Simulation summary

the reaction CHCCH* → CHCC* + H* on Mo(321)
functional: RPBE//rev-vdW-DF2
remark: not checked against measurements
reaction energy (each species adsorbed separately): -0.54 eV

the reaction CN* → C* + N* on Si-terminated NbSi2(10-12)
functional: RPBE//rev-vdW-DF2
remark: not checked against measurements; the surface itself rearranges
reaction energy (each species adsorbed separately): -0.27 eV

a-Al2O3 slab with 7.2 surface OH per nm², reaction C4H10O3P* + H* → C4H10 + HO3P* at a full inhibitor layer of butylphosphonic acid (bound by BuPO3H2 + OH* → PC4H10O3* + H2O; 5.4 per nm²), cell footprint 1.11 nm²
functional: r²SCAN+rVV10
remark: this method missed its lab check on layers' densities and losses; one patch of a glass that a learned potential made; other bonds change too; the slab has a lower form
reaction energy (to the adsorbed products): -1.23 eV
reaction energy (to the separated products): -1.01 eV
desorption energy of the gaseous product: 0.22 eV

F-covered Re(0001) (8.6 F atoms per nm² on the terrace), etch step *ReF3 + *F → ReF4(g) (the Re is an adatom, and takes F from the terrace), simulation cell with a 1.05 nm² cross-section parallel to the surface
functional: r²SCAN+rVV10
remark: not checked against measurements
reaction energy (to the adsorbed products, before desorption): -0.17 eV

amorphous SiO2 with a methylated surface, used as a model of SiOCH, having 2.8 Si-CH3 and 1.4 OH per square nanometer, reaction [CH3O3S]* + Ru(tmm)(CO)3 → [CH3O3S]Ru(tmm)(CO)2* + CO (Ru(tmm)(CO)3 = tricarbonyl(trimethylenemethane)ruthenium) at a full inhibitor layer of methanesulfonic acid (bound by MeSO3H + OH* → CH3SO3* + H2O; 0.7 per nm²), cell footprint 1.45 nm²
functional: r²SCAN+rVV10
remark: not checked against measurements; one patch of a glass that a learned potential made; the slab may have a lower form
reaction energy (from the separated reactants to the adsorbed products): 1.17 eV
reaction energy (from the separated reactants to the separated products): 1.24 eV

AlCl3(ads) → AlCl2(ads) + Cl(ads) on the Ru(0001) surface
functional: rev-vdW-DF2
remark: this method puts whole depositions too far uphill
reaction energy (each species adsorbed separately): -0.38 eV

the reaction Al(CH3CH(CH2)CH3)(Cp)* → Al(Cp)* + CH3CH(CH2)CH3* on Al/Ni-terminated NiAl(110)
functional: r²SCAN+rVV10//rev-vdW-DF2
remark: this method puts whole depositions too far uphill
reaction energy (each species adsorbed separately): -0.28 eV

otherwise Cl-saturated Si(001)(2×1), reaction H* + H* → H2(g) (recombinative desorption) at the two atoms of one dimer (Ge-H and Ge-H), cell cross-section 2.36 nm² parallel to the surface
functional: r²SCAN+rVV10
remark: not checked against measurements
reaction energy (to the separated products): 1.56 eV
reaction energy (to the adsorbed products, before desorption): 1.46 eV
desorption energy of the gaseous product: 0.10 eV

reaction Al(C2H5)3F(a) → Al(C2H5)3(a) + F(a) on Al-terminated γ-TiAl(110)
functional: optB88-vdW//rev-vdW-DF2
remark: this method puts whole depositions too far uphill
reaction energy (each species adsorbed separately): 0.46 eV

Al(N(CH3)2)Cl2* → Al(N(CH3)2)Cl* + Cl* on the Al/Ir-terminated IrAl(110) surface
functional: RPBE//rev-vdW-DF2
remark: this method puts whole depositions too far uphill
reaction energy (each species adsorbed separately): -0.05 eV

reaction ScCpCl* → ScCl* + (Cp)* on Al/Sc-terminated Al3Sc(111)
functional: RPBE//rev-vdW-DF2
remark: this method puts whole depositions too far uphill
reaction energy (each species adsorbed separately): 1.27 eV

otherwise clean silicon (001)-2×1 surface with one antimony atom just beneath the site, reaction H* + H* → H2(g) (recombinative desorption) at neighbouring atoms of two dimers in one row (Si-H and Si-H), cell cross-section 2.36 nm² parallel to the surface
functional: RPBE//r²SCAN+rVV10
remark: not checked against measurements
reaction energy (to the separated products): 1.63 eV
reaction energy (to the adsorbed products, before desorption): 1.64 eV
desorption energy of the gaseous product: -0.01 eV

bare ZrN(100) surface, etch step NF3(g) → 3 F (each on 1 Zr) + N (on 1 N and 2 Zr) (NF3 breaking its N-F bond), simulation cell with a 1.36 nm² cross-section parallel to the surface
functional: r²SCAN+rVV10
remark: not checked against measurements
reaction energy (from the separated reactants to the product): -13.01 eV

conversion of Al(CH3CH(CH2)CH3)2* and CoCl2* into Al(CH3CH(CH2)CH3)2Cl* and CoCl* on aluminum/cobalt-terminated CoAl(110)
functional: RPBE//rev-vdW-DF2
remark: this method puts whole depositions too far uphill; the program warned about an electronic state
reaction energy (each species adsorbed separately): -0.66 eV

reaction Ti(N(CH3)2)4* → Ti(N(CH3)2)3* + N(CH3)2* on Si-terminated C54-TiSi2(111) precovered with 8.8 Si per nm², 1.82 nm² of surface per periodic cell
functional: RPBE//rev-vdW-DF2
remark: this method puts whole depositions too far uphill; the surface itself rearranges; the search may have missed a lower arrangement of the layer
reaction energy (each species adsorbed separately): -0.07 eV

clean iridium (111) surface, reaction RuCp2 → Ru(C5H5)* + C5H5* (dissociative adsorption), cell cross-section 1.02 nm² parallel to the surface
functional: RPBE//r²SCAN+rVV10
remark: not checked against measurements; crowded by its periodic images
reaction energy (from the separated reactants to the product): -0.31 eV

decomposition of surface-bound H2O2 to 2 surface-bound OH fragments on the Cu(111) facet
functional: optB88-vdW//rev-vdW-DF2
remark: not checked against measurements
reaction energy (each species adsorbed separately): -3.26 eV

clean (0001) surface of cobalt, reaction MoCl5 → MoCl4* + Cl* at a full inhibitor layer of 3-hexyne (bound by hexyne → C6H9* + ½ H2; 3.4 per nm²), cell footprint 1.47 nm²
functional: optB88-vdW//r²SCAN+rVV10
remark: not checked against measurements; a product has no bond to the surface, and might desorb
reaction energy (from the separated reactants to the adsorbed products): -1.64 eV

NH2/NH-terminated amorphous Si3N4 (4.3 NH2/nm², 4.3 NH/nm²), reaction N-H* + MoO2Br2 → N-MoO2Br* + HBr, cell footprint 1.16 nm²
functional: rev-vdW-DF2//r²SCAN+rVV10
remark: not checked against measurements; its edge-sharing tetrahedra may be unusually reactive; one patch of a glass that a learned potential made; the adsorbed by-product has given its proton to another atom; the slab has a lower form
reaction energy (from the separated reactants to the adsorbed products): -1.33 eV
desorption energy of the gaseous product: 1.31 eV

CH2CN* → CH2* + CN* on Co/Si-terminated CoSi(100)
functional: RPBE//rev-vdW-DF2
remark: not checked against measurements
reaction energy (each species adsorbed separately): 0.30 eV

ring-opening step cyclo[CCHCHCHCH]* -> CHCHCHCHC* on the W(110) surface
functional: r²SCAN+rVV10//rev-vdW-DF2
remark: not checked against measurements
reaction energy (each species adsorbed separately): -1.13 eV

H loss from CH3CH2CH2CH2* to give CH3CH2CH2CH* and H* on the Si-terminated (10-11) facet of hexagonal-phase MoSi2
functional: RPBE//rev-vdW-DF2
remark: not checked against measurements
reaction energy (each species adsorbed separately): -0.06 eV

decomposition of adsorbed HCl to Cl and H adatoms over Ru/Si-terminated RuSi(110) (CsCl prototype)
functional: r²SCAN+rVV10//rev-vdW-DF2
remark: not checked against measurements
reaction energy (each species adsorbed separately): -0.75 eV

amorphous phase of SrTiO3, reaction Ti-O + H2O → Ti-OH + H-O of one molecule with one Ti-O bond, at one 1.76 Å bond chosen for a low-energy saddle point, where the Ti under attack has 5 O neighbours and the leaving O has 1 Ti and 2 Sr, its other bonds lying at 96° and 141° to this one
functional: rev-vdW-DF2 on r²SCAN+rVV10 geometries
remark: the same calculation in r2SCAN+rVV10 missed its lab check on reaction energies; a learned potential made the glass; other bonds change too; the search is unsure in glasses with a metal; the attacked bond doesn't fully break
reaction energy (from the free gas and the empty glass, negative if favourable): -0.84 eV